First-principles data

Formula	Space group	System	Method	Remark	Result
orthorhombic LiScPd3	Cmmm, #65	-	r2SCAN	-	bulk resistivity at room temperature 7.3 uOhm cm
orthorhombic TiNiB	Cmcm, #63	-	r2SCAN	-	theoretical density 6.25 g/cm^3; ΔE vs. competing phases 68 meV atom⁻¹; cohesive energy (E_coh) 5.89 eV/atom; DOS at E_F 0.57 per eV per atom
orthorhombic Bi2O2S (bismuth oxysulphide)	Pnnm, #58	-	r²SCAN+D4	-	theoretical density 9.03 g/cm^3; ΔE vs. competing phases -38 meV atom⁻¹
hexagonal PrPdZn4	P-6m2, #187	-	r2SCAN	4f levels left out	calculated band gap E_g 0.00 eV
tetragonal Ba2IrH5	I4mm, #107	-	r²SCAN with spin-orbit coupling	-	valence-band-edge spin splitting calculated with r²SCAN 44 meV; conduction-band-edge spin splitting calculated with r²SCAN 2 meV; valley splitting energy at the top of the valence band with the r2SCAN meta-GGA 44 meV
hexagonal V2BeBP	P-6m2, #187	-	r2SCAN	-	volume per atom 10.4 Å3/atom
trigonal IrPtSnSb	P3m1, #156	-	r2SCAN	-	theoretical density 13.06 g/cm^3; ΔE vs. competing phases 62 meV atom⁻¹; cohesive energy (E_coh) 5.06 eV/atom; DOS at E_F 0.38 per eV per atom
orthorhombic NaLaSn2Se4	Fmm2, #42	-	r2SCAN	-	formation energy per atom -1.22 eV/atom
Cs2LiPS4	Imm2	temperature: 300	r2SCAN	-	phonon thermal conductivity κ_ph in the direction where it is highest, from the Boltzmann equation with r2SCAN at 300 K 0.85 W/m·K; isotope-pure κ_ph at T = 300 K, averaged over directions (BTE, r2SCAN) 0.66 W/m·K; four-phonon scattering fraction for heat-carrying modes at 300 K from the Boltzmann transport equation with r2SCAN 17 %; phonon mean free path at 50% cumulative lattice thermal conductivity at 300 K (BTE, r2SCAN) 6.2 nm
rhombohedral Sc2B3H	R-3m, #166	-	r2SCAN	-	volume per atom 9.7 Å3/atom
trigonal K2SeO3	P-3, #147	-	r2SCAN	-	volume per atom 18.9 Å3/atom
antiperovskite SrPt3P	-	-	r2SCAN	-	flat-surface solar absorptance 45 %; plasmonic quality factor −ε_1/ε_2 at 633 nm 0.00; optical reflectivity at a wavelength of 633 nm 55 %; T_vis (daylight, 10 nm thick film) 21 %; reflectivity difference ΔR between polarisations at λ = 633 nm 6 points; intermediate principal plasma energy normalized to the largest 0.86
Pb2CdWO6	R3	-	r2SCAN	-	volume per atom 14.2 Å3/atom
rhombohedral SbI3 (antimony(III) iodide)	R-3c, #167	-	r²SCAN+rVV10	-	magnetic moment per atom 0.00 Bohr magnetons per atom
PrRu2B2	Fddd	-	r2SCAN	-	theoretical density 8.11 g/cm^3; ΔE vs. competing phases -72 meV atom⁻¹; DOS at E_F 0.41 per eV per atom
tetragonal AgF (argentous fluoride)	I-4m2, #119	-	r2SCAN	-	magnetic moment per atom 0.00 Bohr magnetons per atom